Calculated properties

Si(100) contacted by CoSi, with segregated Ti / r2SCAN with HSE06 band edges (remark: this method failed its lab check) / electron barrier: 0.47 eV / hole barrier: 0.65 eV
a-Zr0.6Ba0.4O1.16N0.29/GaN stack / r2SCAN with hybrid band edges (remark: a learned potential made the glass; this method failed a lab check: barrier for electrons) / electron barrier: 1.293 eV
a-BO0.91N0.39/4H-SiC stack / r2SCAN with hybrid band edges (remark: a learned potential made the glass; this method failed a lab check: barrier for electrons) / electron barrier: 3.73 eV
Ge(111) contacted by TiS / r2SCAN with HSE06 band edges (remark: this method failed its lab check) / electron barrier: 0.52 eV / hole barrier: 0.13 eV